Calculated properties

1. MnGeN2 (space group No. 115): PBEsol heat of formation -0.2 eV atom⁻¹